PBEsol run on intermetallic TaPt (space group Pmma, No. 51), Zn_Pt, substitution level 1/16 finished: average DOS within approximately ±0.4 eV of the Fermi level = 0.734 states/eV per atom
SCAN+rVV10 run on Ti₂Te₃Se₃ (space group Pm, No. 6) finished: average DOS within approximately ±0.4 eV of the Fermi level = 0.262 states/eV per atom
HSE06 run on tantalum niobium boride (Ta₂NbB₆) (space group P3̄1m, No. 162), Pb_Ta, substitution level 1/6 finished: average DOS within approximately ±0.4 eV of the Fermi level = 0.282 states/eV per atom
r2SCAN+rVV10 run on manganese gallium germanide (MnGaGe) (space group P4/nmm, No. 129), Nb_Ge, substitution level 1/8 finished: average DOS within approximately ±0.4 eV of the Fermi level = 0.471 states/eV per atom, spin polarisation of the electronic states near the Fermi level = -23.28 %, total spin moment ms of the cell = 24.26 Bohr magnetons, highest spin moment of any atom = 3.506 Bohr magnetons
PBEsol run on rock-salt indium nitride, As_In, substitution level 1/16 finished: average DOS within approximately ±0.4 eV of the Fermi level = 0.038 states/eV per atom
WC run on AlB2-type ScB2 (space group P6/mmm) finished: average DOS within approximately ±0.4 eV of the Fermi level = 0.293 states/eV per atom
EV93 run on lutetium cobalt boride (LuCo₃B₂) (space group P6/mmm, No. 191) finished: average DOS within approximately ±0.4 eV of the Fermi level = 0.617 states/eV per atom
LDA run on titanium molybdenum aluminum carbide (TiMo₂AlC₂) (space group P6₃/mmc, No. 194) (remark: doubtful: the average over energy may be far from the value at the Fermi level itself, and can even change the other way) finished: average DOS within approximately ±0.4 eV of the Fermi level = 0.446 states/eV per atom